DFT results

## (010)-oriented Ga₂AlBAs₄ surface [Cm], 9.6-Å-thick slab
WC results
ionization potential: 5.0 eV

## ZnMoO4, sheet
HSE06 hybrid DFT results
ionization potential: 8.8 eV

## (001)-oriented IrBiTe surface [P2₁3], 6.5-Å-thick slab
r2SCAN meta-GGA results
ionization potential: 4.8 eV

## (010)-oriented InAlTe₃ surface [Cc], 6.4-Å-thick slab
HSE06 hybrid DFT results
ionization potential: 5.8 eV

## (110)-oriented Tl₂ReCl₂Br₄ surface [C2/m], 5.7-Å-thick slab
HISS results
remark: not the ground state
ionization potential: 7.2 eV

## LaHBr2 [P63/mmc], sheet, 2 layers
vdW-DF2 results
ionization potential: 7.3 eV

## RbKMgH4 [I4mm], (100) surface, 10.1 Å film
r²SCAN+rVV10 results
ionization potential: 3.7 eV

## (001)-oriented CsHg₂GaTe₄ surface [I222], 18.9-Å-thick slab
PBEsol+D3 results
ionization potential: 5.2 eV

## SbS₂ [C2/m], atomically thin sheet, number of layers: 2
HSEsol results
ionization potential: 5.2 eV

## (100)-oriented Rb₂MgCl₂Br₂ surface [I4/mmm], 10.0-Å-thick slab
HSEsol results
ionization potential: 6.6 eV

## ordered InTe₀.₅Se₀.₅ [Cm], atomically thin sheet, number of layers: 2
DFT-LDA results
remark: doubtful
ionization potential: 5.2 eV

## (010)-oriented LaCO surface [C2/m], 4.0-Å-thick slab
DFT-LDA results
ionization potential: 5.2 eV

## SnZrBr₆ [C2/m], atomically thin sheet, 1 ML
HSE06+D3 results
ionization potential: 6.8 eV

## MnBiS2Br [C2/m], (100) surface, 6.2 Å film
r2SCAN meta-GGA results
remark: not the ground state
ionization potential: 4.2 eV

## PtSe₂Br₂ [C2/m], atomically thin sheet, number of layers: 2
rVV10 results
ionization potential: 6.1 eV

## Sb₂STe₂, neutral sulfur-site vacancy (6-fold site) in a sheet, 40-site supercell
DFT-LDA results
remark: doubtful: the cells may differ in a second way, such as a distortion that only some of them made, so their differences needn't come from the stated change
ionization potential: 5.4 eV

## (010)-oriented SrAuSbTe₃ surface [P2₁/m], 6.6-Å-thick slab
HSE12 results
ionization potential: 5.0 eV

## YAlN2 [Pna21], (010) surface, 7.0 Å film
r²SCAN+D3(BJ)-ATM results
ionization potential: 4.1 eV

## Ba2CrO3F [P4/nmm], (100) surface, 3.9 Å film
HSE06 hybrid DFT results
ionization potential: 3.6 eV

## (001)-oriented ullmannite-type IrSbSe surface, 6.2-Å-thick slab
TASK results
ionization potential: 4.8 eV

## (100)-oriented AgPS surface [Pnma], 5.9-Å-thick slab
r2SCAN meta-GGA results
ionization potential: 4.7 eV

## Ba2Se3 [Cmc21], (010) surface, 17.6 Å film
r2SCAN meta-GGA results
ionization potential: 4.4 eV

## (112̄0)-oriented FrNbF₆ surface [R3̄], 12.2-Å-thick slab
TM results
ionization potential: 9.4 eV

## (112̄0)-oriented YZnAsO surface [R3̄m], 3.9-Å-thick slab
HISS results
ionization potential: 5.3 eV